First-principles data

tetragonal HfHgPd in P4/nmm, in the unit cell of MgHfPd
functional: PBEsol
calculated band gap: 0.00 eV

hexagonal AgSnZn in P63mc
functional: MS1
density of states within about 0.2 eV of the Fermi level: 0.477 states/eV per atom